Within r²SCAN, an H atom (neighbours Zn at 1.62 Å (which has 4 O), In at 2.23 Å (4 O); nearest O at 2.76 and 2.97 Å) at an O vacancy holding one H (charge 0; as H on metal; the missing O was bonded to 1 In, 1 Ga and 1 Zn; nearest metals Zn at 1.9 Å, In at 2.3 Å, Ga at 3.2 Å, In at 3.7 Å and In at 3.8 Å) in amorphous InGaZnO4 of low density (5.24 g/cm³) (remark: a learned potential made the glass; it may ionize in a larger cell; this form is never the stable one in HSE06) is found to have an atomic s spin population ρ$_{s}$ in the PAW sphere of 0.007 electrons.